DFT results

Compound; Space group; System; Theory; Remark; Result
In-Ga-Zn oxide (amorphous, 2:2:1 metal atomic ratio); -; "Ga atom (bonded to 5 O; 2.78 Å from the defect) at interstitial H (charge -1; as H on metal; nearest metals In at 1.9 Å, In at 2.0 Å, Ga at 2.8 Å, Ga at 3.0 Å and In at 3.3 Å)"; r²SCAN; "not checked against measurements; a learned potential made the glass; usually not the lowest form at this charge; without the cell's charged background, about 0.2 eV higher per unit of positive charge; with the core hole its sign may differ"; "initial-state Ga 1s binding energy relative to the average for gallium in the defect-free film -0.14 eV; Ga 1s binding energy shift without final-state effects, relative to the same atom in the absence of the defect 0.05 eV"
Al₇N₈Sc; Cm; Si(Al), an ordered alloy, on the 4b site with 4 N neighbours at a mean 1.89 Å; DD-RSH-CAM; -; "Si–N nearest-neighbour bond length for charge 0 1.77 Å; displacement of Si from the lattice site in charge state 0 0.15 Å; Si–N nearest-neighbour bond length for charge -1 1.84 Å; displacement of Si from the lattice site in charge state -1 0.40 Å"
tetragonal rutile O₂Sn; -; Ag(Sn), with the pure elements as reservoirs; rev-vdW-DF2 with HSE06 band edges; not checked against measurements; "energy of defect formation with the Fermi level at the gap centre 6.68 eV; ground-state defect charge for EF − EV = Eg/2 0.00 e"
Cr single atom on pristine 1H-phase MoTe₂ monolayer, free-standing; -; at the transition state for passing through; r2SCAN+rVV10; the top is a crossing of two electronic states; deformation energy, E_def, of the 2D sheet 2.24 eV